{"formula": "Cs₂CdHgF₆", "sg": "Fm3̄m, no. 225", "xc": "r²SCAN", "remark": "doubtful: it includes the strain energy of another functional's geometry", "energy of mixing ΔE_mix (reference states: CsHgF₃ and CsCdF₃, both in space group Pm3̄m) [meV atom⁻¹]": 0.811}